DFT results

- H-covered Si(001)-(2×1) with rebonded SB step edges, apart from the reacting sites, reaction Ge2H6(g) → GeH3* + GeH3* (dissociative adsorption) at the two atoms of the upper terrace's last dimer (bare Si and bare Si), surface supercell of 4.73 nm²: HSE06-D3(BJ)//r2SCAN+rVV10 (remark: r2SCAN+rVV10 missed its lab check on barriers) activation barrier from the adsorbed state 0.56 eV, TS energy vs. separated reactants 0.03 eV, ΔE‡_overall, largest rise from any state to a subsequent one 0.56 eV
- α-cristobalite SiO2(101) with 4.9 single silanols per nm², reaction O-MoCl4* + SiH4 → O-MoHCl3* + SiH3Cl (ligand swap with a co-reactant; following O-H* + MoCl5 → O-MoCl4* + HCl; the grafted Mo is bonded to one O of the surface), 1.63 nm² cell: HSE06-D3(BJ)//r2SCAN+rVV10 (remark: not checked against measurements) activation barrier from the adsorbed state 0.58 eV, TS energy vs. separated reactants 0.40 eV, reverse activation barrier measured from the adsorbed final state 0.88 eV, overall energy barrier including desorption (largest rise from any state to a later one) 0.58 eV